Calculated properties

compound  symmetry  case  observed  method  remark  result
atomic Rh adsorbed on the Al-terminated (210) facet of RhAl (structure type CsCl)  -  ideal cut, lowest-energy termination  -  RPBE  the same calculation in r2SCAN missed its lab check on pure metals' adatoms; a lower path may exist; uses lower magnetic states in which it wasn't relaxed  diffusion barrier E_m perpendicular to [001] 2.38 eV; E_f + E_m, diffusion ⊥ [001], stoichiometric, 300 °C 2.81 eV
polar orthorhombic (Pca21) Hf₀.₅Zr₀.₅O₂ with Ga on 6.25% of the cation sites and compensating vacancies on 1.56% of the O sites  -  (111) film at -1% biaxial strain, one quasi-random Hf15Zr15Ga2O63 cell  -  DFT-LDA  not checked against measurements  cell length a 5.161 Å; lattice constant b 4.976 Å; lattice parameter c 4.992 Å
a free-standing (0001) film of 4 cation layers cut from wurtzite (P63mc) ZnO  -  2×2 cell, with 1 × (O²⁻ added on the positive face and O²⁻ taken off on the negative face) per 36 Å² cell  -  r²SCAN+rVV10  not checked against measurements  ECoN in cation layer 1 (numbered from the positive face of the polarization) 3.7; ECoN in cation layer 2 (numbered from the positive face of the polarization) 4.0; ECoN in cation layer 3 (numbered from the positive face of the polarization) 4.0; ECoN in cation layer 4 (numbered from the positive face of the polarization) 3.2
Lu3BC3  Cmcm  r2SCAN structure, axes a < b < c  -  LAK  -  ballistic-limit conductance per cross-sectional area, current crossing the (001) plane 0.101 ×10¹⁵ S/m²; ballistic-limit conductance per cross-sectional area, current crossing the (100) plane 0.113 ×10¹⁵ S/m²; ballistic-limit conductance per cross-sectional area, current crossing the (010) plane 0.114 ×10¹⁵ S/m²; ballistic-limit conductance per cross-sectional area, current crossing the (110) plane 0.121 ×10¹⁵ S/m²; ballistic-limit conductance per cross-sectional area, current crossing the (101) plane 0.115 ×10¹⁵ S/m²; ballistic-limit conductance per cross-sectional area, current crossing the (011) plane 0.116 ×10¹⁵ S/m²
hydroxylated monoclinic ZrO2(-111), with 4.5 bridging OH per nm²  -  reaction [C5H7O2]* + Ru(tmm)(CO)3 → [C5H7O2]Ru(tmm)(CO)2* + CO (Ru(tmm)(CO)3 = tricarbonyl(trimethylenemethane)ruthenium) at a full inhibitor layer of acetylacetone (enol) (bound by Hacac + OH* → C5H7O2* + H2O; 3.0 per nm²), less one molecule per cell,, 1.33 nm² cell, gas at 10 Pa  -  transition-state theory on optB88-vdW//r²SCAN+rVV10  not checked against measurements; from a constrained structure, not a true saddle; the reference layer relaxed to a lower form; with estimated vibrations  log k (base 10, k in s⁻¹) for the surface reaction from the adsorbed state at 250 °C -8.5
MoCp(CO)2 adsorbed on Mo(111)  -  -  -  rev-vdW-DF2  -  shortest Mo(adsorbate)–Mo(surface) bond length 2.64 Å; shortest adsorbate-to-substrate C–Mo bond distance 2.07 Å; shortest adsorbate-to-substrate O–Mo bond distance 2.19 Å; longest Mo-C bond length in the adsorbate 2.44 Å; length of the longest C-C bond within the adsorbed species 1.51 Å; internal C-O bond length of the adsorbate 1.32 Å
TiSi2  Fddd  cleavage on the (011) plane, C54 structure, axes b < a < c  -  DFT (r2SCAN)  this method missed its lab check; r2SCAN probably overstates the clean faces' magnetism; leaves out plastic flow and lattice trapping  ideally brittle (Griffith) mode I toughness, minimised over crack front orientation 1.08 MPa m^0.5; Griffith K_Ic for the toughest crack-front direction 1.13 MPa m^0.5
a-SiO₂ with a surface OH coverage of 4.1 per nm²  -  (benzene)(1,3-cyclohexadiene)ruthenium adsorbed on a full inhibitor layer of acetic acid (bound by AcOH + OH* → C2H3O2* + H2O; 3.4 per nm²), less one molecule per cell,, 1.45 nm² cell  -  transition-state theory on rev-vdW-DF2//r²SCAN+rVV10  not checked against measurements; one patch of a glass that a learned potential made; the slab has a lower form; with estimated vibrations  Arrhenius activation energy for molecular desorption (250 °C) 0.56 eV; log10 of the rate coefficient for molecular desorption in s⁻¹ at 150 °C 11.2; log10 of the rate coefficient for molecular desorption in s⁻¹ at 250 °C 12.5
an interstitial O2 molecule in amorphous In-Ga-Zn oxide (In:Ga:Zn = 2:1:3)  -  at a site beside a void where it rests at charge 0 as a triplet O2 molecule, with O bonded to no metal, and O bonded to Zn at 2.19 Å, Fermi level at the conduction band minimum, against O2 gas  -  DD-PBE0  a learned potential made the glass; not checked against measurements, and a related check on crystals missed; without dispersion; one site in one model  ΔE_f (charge 0) 1.35 eV; ΔE_f (charge -1) 0.07 eV; ΔE_f (charge -2) -0.77 eV
gas-phase ligand exchange between SiH₂Cl₂ and SiH₂I₂ to form SiHCl₂I and SiH₃I  -  -  -  transition-state theory with Eckart tunneling on PBE0-D3(BJ)//ωB97X-D3(BJ)  not checked against measurements  log10(k_∞/cm³ molecule⁻¹ s⁻¹) at 100 °C -36.5; log10(k_∞/cm³ molecule⁻¹ s⁻¹) at 200 °C -31.9; log10(k_∞/cm³ molecule⁻¹ s⁻¹) at 300 °C -28.8; log10(k_∞/cm³ molecule⁻¹ s⁻¹) at 400 °C -26.7
Se vacancy with added 2 H near the interface of amorphous HfO2 on monolayer WSe2  -  1.6 Å into the monolayer WSe2 from interface 1  -  r²SCAN+rVV10  one site in one model; one charge is only metastable; the same calculation in HSE06 missed its lab check  -2/-3 transition energy above the valence-band top of single-layer WSe₂ 1.69 eV; -3/-4 transition energy above the valence-band top of single-layer WSe₂ 2.05 eV
cubic diamond (carbon)  -  pair made of substitutional germanium and a carbon vacancy (Ge_C–V_C), net spin 1 μB at charge -1 and 0 μB at charge -2  -  HISS  such values missed their lab check  emission linewidth at 0 K for electron capture by the -1 charge state 0.21 eV; emission linewidth at 0 K for hole capture by the -2 charge state 0.13 eV
zirconium trialuminide(112) surface  I4/mmm, tetragonal  outer planes as cut: Al2/Zr/Al/Al2 at depths of 0.0/0.6/0.7/1.3 Å, axes: 4.0 × 4.0 × 17.3 Å  ZrAl3 (phase not stated): work function = 3.31 eV (1400 K, approximate)  r²SCAN+rVV10//rev-vdW-DF2  not checked against measurements  work function Φ 4.25 eV
Cl-terminated Si(001)-(2×1)  -  band of the Si-Cl stretch of Cl bonded to Si (mixed with the Si-Si stretch of Si bonded to three Cl and Si; one mode per cell) at the reacting site after the step SiCl2(g) + Cl* → SiCl3* (at a surface Si atom), 2.4 nm² cell  -  r²SCAN+rVV10  the product may have lower forms  harmonic wavenumber 535 cm^-1
tantalum  Im3̄m, cubic  surface step with line direction [11̄1] on the (110) plane, unreconstructed, one layer high, from the vicinal (5 4 -1) surface with terraces 12.1 Å wide  -  DFT (PBEsol)  the same calculation in r2SCAN+rVV10 missed its lab check  E_step per period along the step 513 meV; step formation energy β per unit length 180.5 meV/Å
[Sr(C₃H₂O₄)(H₂O)₆](aq)  -  square antiprismatic, singlet, ligand bound by 2 carboxyl O; ligand, in any protonation state: malonate  -  B3LYP-D4/C-PCM with no outer waters  -  highest harmonic frequency 3851 cm^-1
aqueous cleavage of the Si-Si bond of Si(OH)3-SiH2CH3 (a cluster model of carbon-doped silicon) by OH⁻  -  3 further explicit waters, etchant at 1 mol/L, associative path  -  PBE0-D3(BJ)/SMD//B3LYP-D4  this method missed its lab check; B3LYP-D4 and ωB97M-V disagree, so the saddle may be misplaced  Gibbs energy of activation at 25 °C taken as the largest increase from the reactants or any preceding minimum 56.7 kJ/mol; log10 of the pseudo-first-order Eyring rate constant per bond in s⁻¹ at 25 °C and 1 mol/L etchant 2.9
amorphous Al₂O₃ surface at a coverage of 7.2 OH per nm²  -  O atom (bonded to C and Ti, and to Al of the surface) of intact adsorbed Ti(OMe)4, coverage 0.90 per nm²  -  r²SCAN+rVV10  one small patch, and a learned potential made the glass; the surface is metastable, as it has a lower form  bond distance R(O–C) 1.44 Å; bond distance R(O–Ti) 1.95 Å; bond length between adsorbate O and surface Al 1.88 Å; height above the topmost non-hydrogen atom of the adsorbate-free surface -0.1 Å
gas-phase dissociative electron attachment e⁻ + MoCp2(OMe)2 → MoCp(OMe)2⁻ + Cp  -  -  -  PBE0-D3(BJ)//ωB97X-D3(BJ)  not checked against measurements  thermodynamic energy threshold E_thr at 0 K 1.51 eV
underdense amorphous InGaZnO₄ of density 5.24 g/cm³  -  O atom (bonded to 2 In and 1 Ga; 1.78 Å from the defect) at interstitial H (charge +1; as a hydroxyl; nearest metals In at 2.6 Å, In at 2.6 Å, In at 2.9 Å, Ga at 3.1 Å and In at 3.1 Å)  -  DFT (r2SCAN)  such values missed their lab check; a learned potential made the glass  NQCC C_Q for ¹⁷O 3.52 MHz; asymmetry parameter of the nuclear quadrupole interaction 0.25
θ-CuAl₂(001) slab with Al termination and a N(CH₃)₃ adsorbate layer  -  1.46 nm² cell  -  rev-vdW-DF2  not checked against measurements  adsorption energy per adsorbate averaged over the adlayer, 0.7 per square nanometre, negative if bound -0.98 eV; adsorption energy per adsorbate averaged over the adlayer, 1.4 per square nanometre, negative if bound -0.92 eV; adsorption energy per adsorbate averaged over the adlayer, 2.1 per square nanometre, negative if bound -0.88 eV; adsorption energy per adsorbate averaged over the adlayer, 2.7 per square nanometre, negative if bound -0.84 eV
boron nitride  F4̄3m, cubic  cobalt at the boron position (Co_B), charge -1, 3 unpaired electrons, no free-carrier scattering, 1e20 defects/cm³  -  r²SCAN + T-matrix and Boltzmann transport  this method missed its lab check on dopants that give free carriers; the defect's scattering is probably a little low; leaves out scattering by the defect's spin or reorientation  lattice thermal conductivity κ_L at 300 K for a boundary mean free path of 20 nm 55.5 W m⁻¹ K⁻¹; lattice thermal conductivity κ_L at 300 K for a boundary mean free path of 100 nm 132 W m⁻¹ K⁻¹; lattice thermal conductivity κ_L at 300 K for a boundary mean free path of 1000 nm 224 W m⁻¹ K⁻¹
SiH₃ adsorbed on Co/Si-terminated CoSi₂(110)  -  1.21 nm² cell  -  rev-vdW-DF2  not checked against measurements  adlayer formation energy per adsorbate at 0.8/nm², with gaseous SiH₄ and H₂ as reference states -1.03 eV; adlayer formation energy per adsorbate at 2.5/nm², with gaseous SiH₄ and H₂ as reference states -1.05 eV; adlayer formation energy per adsorbate at 3.3/nm², with gaseous SiH₄ and H₂ as reference states -1.06 eV; adlayer formation energy per adsorbate at 4.1/nm², with gaseous SiH₄ and H₂ as reference states -1.06 eV; adlayer formation energy per adsorbate at 4.9/nm², with gaseous SiH₄ and H₂ as reference states -1.07 eV; adlayer formation energy per adsorbate at 5.8/nm², with gaseous SiH₄ and H₂ as reference states -0.90 eV
free pair of neutral scandium and thallium atoms  -  lowest electronic state found, spin-unrestricted  -  scalar-relativistic r²SCAN  -  twice the total spin projection (2S_z) at 1.3 Å 4; twice the total spin projection (2S_z) at 1.4 Å 4; twice the total spin projection (2S_z) at 1.5 Å 4; twice the total spin projection (2S_z) at 1.6 Å 4; twice the total spin projection (2S_z) at 1.8 Å 2; twice the total spin projection (2S_z) at 2 Å 2